First-principles data

crystal	case	theory	remark	core-level Ga 2p binding-energy shift (relative to its element's mean in the defect-free film) [eV]
amorphous InGaZnO4 of low density (5.24 g/cm³)	Ga atom (neighbours O at 1.81, 1.84, 1.87 and 1.90 Å; nearest metal Zn at 2.80 Å), defect-free, quenched sample 1	r2SCAN ΔSCF	not checked against measurements; a learned potential made the glass	0.44